DFT results

clean monoclinic HfO<sub>2</sub>(-111) slab, C atom (in C2H6N; bonded to 3 H and N; one of 2 alike) of the adsorbed product of the step SiH(NMe2)3 → SiH(NMe2)2* + NMe2*, coverage 0.76 per nm²; r²SCAN ΔSCF on r²SCAN+rVV10 geometries (remark: its lab check passed, but had no case like this; the product may have lower forms); C 1s core-level binding energy (CLBE, from the surface's pre-adsorption vacuum level, aligned to one measured peak): 290.03 eV
h-BN [P63/mmc], C on B's site next to C on B's site, at the measured lattice, charge +1, C2v symmetry, atom: the other of the defect's two C, with 3 N as neighbours; r2SCAN meta-GGA; Einstein wavenumber ν̃_E in the stiffest direction with the remaining atoms held fixed: 1171 cm⁻¹; single-atom vibrational frequency along the axis of intermediate stiffness with all other atoms frozen: 1162 cm⁻¹; single-atom vibrational frequency in the softest direction with all other atoms frozen: 438 cm⁻¹